Simulation summary

## (010) slab in vacuum with 5 cation layers cleaved from bulk θ-Al2O3 (space group C2/m), indexed on a 11.8 × 2.9 × 5.6 Å cell, bare
r²SCAN+rVV10 results
remark: not checked against measurements
energy of the crystal that it was cut from relative to the bulk α (corundum, R-3c) phase: 76.9 meV per cation